Calculated properties

PBEsol gives Sb substituting for Pd in TiPdGe in P-62m (1 in 9) a density of states within about 0.4 eV of the Fermi level of 0.691 states/eV per atom.